* Li4SmY3S8 (R-3m): r²SCAN electron effective mass 0.53 electron masses
* Li4PoO5 (P-1): r²SCAN electron effective mass 0.70 electron masses
* TlCeTeS (R3m): r2SCAN+rVV10 electron effective mass 17.00 electron masses
* BaSr2ZnO4 (Cmcm): r²SCAN electron effective mass 0.47 electron masses